Computed values

According to PBEsol at r²SCAN's lattice, a defect pair of a vanadium-for-Si substitution and a S-for-C substitution in 4H-silicon carbide (4H polytype, charge state +3, C_3v symmetry) has a mean distance from S to 3 Si neighbours (for the defect's S) of 2.202 Å.